Computed values

Compound & Space group & Method & Remark & net spin moment [μB/atom] \\
\hline
Fe$_6$CoPt$_5$ & P4/mmm & DFT-LDA & - & 1.6 \\
MnI2 & P-3m1 & rev-vdW-DF2 & not the ground state & 1.7 \\